DFT results

1. hexagonal Sc<sub>3</sub>Zr<sub>3</sub>CuTe<sub>2</sub> (P-62m): r²SCAN states at the Fermi level per eV per atom of its element (Sc 3d) 0.74, states at the Fermi level per eV per atom of its element (Zr 4d) 0.84, states at the Fermi level per eV per atom of its element (Cu 3d) 0.11, states at the Fermi level per eV per atom of its element (Te 5s) 0.007, states at the Fermi level per eV per atom of its element (Te 5p) 0.038
2. rhombohedral MgAg<sub>4</sub>Sb<sub>2</sub> (R-3m): r²SCAN states at the Fermi level per eV per atom of its element (Ag 4d) 0.039, states at the Fermi level per eV per atom of its element (Sb 5s) 0.014, states at the Fermi level per eV per atom of its element (Sb 5p) 0.45
3. Co5Pt4 (I4/mmm): r²SCAN states at the Fermi level per eV per atom of its element (Co 3d) 0.59, states at the Fermi level per eV per atom of its element (Pt 5d) 0.31
4. Ti3Ge (Pmmn): r²SCAN states at the Fermi level per eV per atom of its element (Ti 3d) 0.76, states at the Fermi level per eV per atom of its element (Ge 4s) 0.005, states at the Fermi level per eV per atom of its element (Ge 4p) 0.072
5. tetragonal MgIn<sub>2</sub>Ge (P4/mmm): r²SCAN states at the Fermi level per eV per atom of its element (In 5s) 0.16, states at the Fermi level per eV per atom of its element (In 5p) 0.27, states at the Fermi level per eV per atom of its element (Ge 4s) 0.068, states at the Fermi level per eV per atom of its element (Ge 4p) 0.53
6. monoclinic Pd<sub>8</sub>P<sub>2</sub>Te (C2/m): r²SCAN states at the Fermi level per eV per atom of its element (Pd 4d) 0.27, states at the Fermi level per eV per atom of its element (P 3p) 0.39, states at the Fermi level per eV per atom of its element (Te 5s) 0.097, states at the Fermi level per eV per atom of its element (Te 5p) 0.49
7. Hf8Si (I4/mmm): r²SCAN states at the Fermi level per eV per atom of its element (Hf 5d) 0.90, states at the Fermi level per eV per atom of its element (Si 3p) 0.15
8. TaNi3S4 (P-43m): r²SCAN states at the Fermi level per eV per atom of its element (Ni 3d) 0.66, states at the Fermi level per eV per atom of its element (Ta 5d) 0.088, states at the Fermi level per eV per atom of its element (S 3p) 0.11
9. tetragonal Ni<sub>4</sub>Pt<sub>5</sub>Zn (P4/mmm): r²SCAN states at the Fermi level per eV per atom of its element (Ni 3d) 1.19, states at the Fermi level per eV per atom of its element (Pt 5d) 0.47, states at the Fermi level per eV per atom of its element (Zn 3d) 0.011
10. monoclinic Y<sub>8</sub>IrAg<sub>2</sub> (C2/m): r²SCAN states at the Fermi level per eV per atom of its element (Y 4d) 0.69, states at the Fermi level per eV per atom of its element (Ir 5d) 0.18, states at the Fermi level per eV per atom of its element (Ag 4d) 0.043
11. Mn2WSi (P4/mmm): r²SCAN states at the Fermi level per eV per atom of its element (Mn 3d) 0.27, states at the Fermi level per eV per atom of its element (W 5d) 0.29, states at the Fermi level per eV per atom of its element (Si 3p) 0.027
12. FeZn5 (Cm): r²SCAN states at the Fermi level per eV per atom of its element (Fe 3d) 1.10, states at the Fermi level per eV per atom of its element (Zn 3d) 0.008